First-principles data

Task: estimate the DFT-r2SCAN result for tetragonal TiMnCu$_{4}$Zn$_{2}$ (P4/mmm, tetragonal).
Answer: mean Bader charge (Ti) 1.37 e, mean Bader charge (Mn) 0.69 e, mean Bader charge (Cu) -0.50 e and mean Bader charge (Zn) -0.02 e

Task: estimate the DFT-r2SCAN result for RbSr(CO3)F (P-6m2).
Answer: quadrupole coupling size (Sr) 12.3 MHz, highest NQR line (Sr) 2.06 MHz, field gradient Vzz (C) 3.18 ×10²¹ V/m², field gradient's asymmetry (C) 0.00, field gradient Vzz (O) 11.2 ×10²¹ V/m² and field gradient's asymmetry (O) 0.93

Q: What does r2SCAN+rVV10 give for tetragonal La$_{5}$GeBi$_{4}$ (I4/m, tetragonal)?
A: The states at the Fermi level per eV per atom of its element (La 5d) is 0.30, the states at the Fermi level per eV per atom of its element (La 4f) is 0.10, the states at the Fermi level per eV per atom of its element (Ge 4s) is 0.003, the states at the Fermi level per eV per atom of its element (Ge 4p) is 1.61, the states at the Fermi level per eV per atom of its element (Bi 6s) is 0.003 and the states at the Fermi level per eV per atom of its element (Bi 6p) is 0.44.

Task: estimate the r2SCAN+rVV10 result for BaCa2SnBr8 (P2/m).
Answer: mean Bader basin volume (Ba) 28.0 Å³, mean Bader basin volume (Ca) 14.1 Å³, mean Bader basin volume (Sn) 23.5 Å³ and mean Bader basin volume (Br) 42.1 Å³

Task: estimate the r2SCAN shifted to the HSE06 gap result for Na₂LiGaP₂ (Ibam).
Answer: refractive index at 589 nm (along a) 2.89, refractive index at 589 nm (along b) 2.84 and refractive index at 589 nm (along c) 3.09

Q: What does DFT-r2SCAN give for orthorhombic TiRuPtCu (Pmmm, orthorhombic)?
A: The states at the Fermi level per eV per atom of its element (Ti 3d) is 0.45, the states at the Fermi level per eV per atom of its element (Ru 4d) is 1.24, the states at the Fermi level per eV per atom of its element (Pt 5d) is 0.44 and the states at the Fermi level per eV per atom of its element (Cu 3d) is 0.30.

Task: estimate the DFT-r2SCAN result for rhombohedral Sc$_{2}$GaN (R$\bar{3}$m, rhombohedral).
Answer: electrons per atom (filled shells, N 2p) 4.2 and band centre from the Fermi level (filled shells, N 2p) -4.08 eV

Q: What does DFT-HSE06 give for hexagonal La$_{3}$CoAlS$_{7}$ (P6$_{3}$, hexagonal)?
A: The calculated least direct gap is 2.61 eV.

Q: What does DFT-r2SCAN give for tetragonal Ni$_{2}$Rh$_{9}$Ir (P4/mmm, tetragonal)?
A: The plasma frequency is 5.03 eV, the rms Fermi velocity is 3.59 ×10⁵ m/s, the resistivity times mean free path is 7.69 ×10⁻¹⁶ Ω m², the lowest plasma frequency is 3.24 eV, the highest plasma frequency is 5.72 eV and the resistivity times mean free path along best axis is 6.10 ×10⁻¹⁶ Ω m².

Q: What does r2SCAN+rVV10 give for triclinic C$_{6}$H$_{5}$O$_{2}$N (P$\bar{1}$, triclinic)?
A: The formation energy is -0.31 eV/atom.

Q: What does DFT-r2SCAN give for rhombohedral Li$_{3}$Sc$_{3}$ZrS$_{8}$ (R$\bar{3}$m, rhombohedral)?
A: The calculated least direct gap is 1.64 eV.

Q: What does r2SCAN+SOC give for CsNa(BF4)2 (R-3)?
A: The valence spin splitting is 0.00 meV, the valence spin splitting coefficient α is 0.00 eV Å, the conduction spin splitting is 0.00 meV and the conduction spin splitting coefficient α is 0.00 eV Å.